When the isolated neutral He–Ru diatomic system (zero of energy at infinitely separated atoms, lowest electronic state obtained) is calculated with scalar-relativistic LDA (remark: not checked against measurements), the interaction energy (1.3 Å apart) is 2.340 eV, the interaction energy (1.4 Å apart) is 1.188 eV, the interaction energy (1.5 Å apart) is 0.596 eV, the interaction energy (1.6 Å apart) is 0.335 eV, the interaction energy (1.8 Å apart) is 0.292 eV and the interaction energy (2 Å apart) is 0.198 eV.
When the isolated neutral Kr–Lu diatomic system (zero of energy at infinitely separated atoms, lowest electronic state obtained) is calculated with scalar-relativistic LDA (remark: not checked against measurements), the interaction energy (0.8 Å apart) is 526.0 eV, the interaction energy (0.9 Å apart) is 328.0 eV, the interaction energy (1 Å apart) is 209.5 eV, the interaction energy (1.1 Å apart) is 137.2 eV, the interaction energy (1.2 Å apart) is 91.52 eV and the interaction energy (1.3 Å apart) is 61.69 eV.
We ran scalar-relativistic ωB97M-V on the isolated neutral La–Lu diatomic system (zero of energy at infinitely separated atoms, lowest electronic state obtained) (remark: not checked against measurements) and found that its interaction energy (0.9 Å apart) is 464.1 eV, its interaction energy (1 Å apart) is 294.2 eV, its interaction energy (1.1 Å apart) is 189.3 eV, its interaction energy (1.2 Å apart) is 124.1 eV, its interaction energy (1.3 Å apart) is 82.25 eV and its interaction energy (1.4 Å apart) is 54.32 eV.
We ran scalar-relativistic LDA on the isolated neutral B–P diatomic system (zero of energy at infinitely separated atoms, lowest electronic state obtained) (remark: not checked against measurements) and found that its interaction energy (0.3 Å apart) is 832.2 eV, its interaction energy (0.35 Å apart) is 582.7 eV, its interaction energy (0.4 Å apart) is 415.1 eV, its interaction energy (0.45 Å apart) is 301.1 eV, its interaction energy (0.5 Å apart) is 222.6 eV and its interaction energy (0.6 Å apart) is 128.8 eV.
When the isolated neutral He–Y diatomic system (zero of energy at infinitely separated atoms, lowest electronic state obtained) is calculated with scalar-relativistic r2SCAN (remark: not checked against measurements), the interaction energy (0.7 Å apart) is 77.35 eV, the interaction energy (0.8 Å apart) is 50.48 eV, the interaction energy (0.9 Å apart) is 34.06 eV, the interaction energy (1 Å apart) is 23.29 eV, the interaction energy (1.1 Å apart) is 15.94 eV and the interaction energy (1.2 Å apart) is 10.84 eV.
We ran scalar-relativistic MP2 on an isolated pair of neutral Ne and In atoms (lowest electronic state found, relative to the separate atoms) (remark: not checked against measurements) and found that its interaction energy (1.1 Å apart) is 56.14 eV, its interaction energy (1.2 Å apart) is 35.46 eV, its interaction energy (1.3 Å apart) is 22.54 eV, its interaction energy (1.4 Å apart) is 14.49 eV, its interaction energy (1.5 Å apart) is 9.461 eV and its interaction energy (1.6 Å apart) is 6.280 eV.
We ran scalar-relativistic r2SCAN on the isolated neutral B–Ne diatomic system (zero of energy at infinitely separated atoms, lowest electronic state obtained) (remark: not checked against measurements) and found that its interaction energy (1.2 Å apart) is 4.507 eV, its interaction energy (1.3 Å apart) is 3.235 eV, its interaction energy (1.4 Å apart) is 2.399 eV, its interaction energy (1.5 Å apart) is 1.811 eV, its interaction energy (1.6 Å apart) is 1.372 eV and its interaction energy (1.8 Å apart) is 0.768 eV.
When the isolated neutral P–S diatomic system (zero of energy at infinitely separated atoms, lowest electronic state obtained) is calculated with scalar-relativistic CCSD(T) (remark: not checked against measurements), the interaction energy (0.4 Å apart) is 1161.7 eV, the interaction energy (0.45 Å apart) is 842.4 eV, the interaction energy (0.5 Å apart) is 621.8 eV, the interaction energy (0.6 Å apart) is 361.0 eV, the interaction energy (0.7 Å apart) is 225.9 eV and the interaction energy (0.8 Å apart) is 149.4 eV.
We ran scalar-relativistic Hartree-Fock on the isolated neutral In–Bi diatomic system (zero of energy at infinitely separated atoms, lowest electronic state obtained) (remark: not checked against measurements) and found that its interaction energy (0.9 Å apart) is 570.0 eV, its interaction energy (1 Å apart) is 365.9 eV and its interaction energy (1.1 Å apart) is 234.5 eV.
We ran scalar-relativistic Hartree-Fock on an isolated pair of neutral P and Ag atoms (lowest electronic state found, relative to the separate atoms) (remark: not checked against measurements) and found that its interaction energy (2 Å apart) is 1.015 eV and its interaction energy (2.2 Å apart) is -0.002 eV.
When the isolated neutral H–Zn diatomic system (zero of energy at infinitely separated atoms, lowest electronic state obtained) is calculated with scalar-relativistic r2SCAN (remark: not checked against measurements), the interaction energy (1.2 Å apart) is 0.192 eV, the interaction energy (1.3 Å apart) is -0.566 eV and the interaction energy (1.4 Å apart) is -0.974 eV.
When an isolated pair of neutral Cu and Cs atoms (lowest electronic state found, relative to the separate atoms) is calculated with scalar-relativistic r2SCAN (remark: not checked against measurements), the interaction energy (2.4 Å apart) is -1.213 eV.
When the isolated neutral Cl–Sr diatomic system (zero of energy at infinitely separated atoms, lowest electronic state obtained) is calculated with scalar-relativistic MP2 (remark: not checked against measurements), the interaction energy (0.2 Å apart) is 11762.3 eV, the interaction energy (0.35 Å apart) is 3255.2 eV, the interaction energy (0.4 Å apart) is 2355.9 eV, the interaction energy (0.45 Å apart) is 1706.6 eV, the interaction energy (0.5 Å apart) is 1240.9 eV and the interaction energy (0.6 Å apart) is 709.7 eV.
When the isolated neutral In–Sb diatomic system (zero of energy at infinitely separated atoms, lowest electronic state obtained) is calculated with scalar-relativistic LDA (remark: not checked against measurements), the interaction energy (0.8 Å apart) is 700.3 eV, the interaction energy (0.9 Å apart) is 446.3 eV, the interaction energy (1 Å apart) is 282.8 eV, the interaction energy (1.1 Å apart) is 178.6 eV, the interaction energy (1.2 Å apart) is 113.2 eV and the interaction energy (1.3 Å apart) is 72.22 eV.
We ran scalar-relativistic LDA on an isolated pair of neutral Mg and Mo atoms (lowest electronic state found, relative to the separate atoms) (remark: not checked against measurements) and found that its interaction energy (0.2 Å apart) is 9393.2 eV, its interaction energy (0.25 Å apart) is 5782.0 eV, its interaction energy (0.3 Å apart) is 3762.7 eV, its interaction energy (0.35 Å apart) is 2581.6 eV, its interaction energy (0.4 Å apart) is 1851.7 eV and its interaction energy (0.45 Å apart) is 1362.3 eV.
We ran scalar-relativistic LDA on an isolated pair of neutral Ag and W atoms (lowest electronic state found, relative to the separate atoms) (remark: not checked against measurements) and found that its interaction energy (0.9 Å apart) is 403.6 eV and its interaction energy (1 Å apart) is 245.8 eV.